Simulation summary

Sr2N(11-20) (R-3m), 9.5 Å slab by DFT-r2SCAN => E_vac − EF 2.18 eV
NbN, film, in (11-20) orientation,, thickness ≈ 7 Å, V substituted for the outermost Nb by DFT-PBEsol => E_vac − EF 4.13 eV
HfTaS2Te2 (P2/m), two-dimensional structure, number of layers: 2 by r2SCAN+D3(BJ) => E_vac − EF 4.67 eV
WCSe (Pmn2_1), two-dimensional structure, thickness 1 layer by DFT (LDA) => E_vac − EF 4.69 eV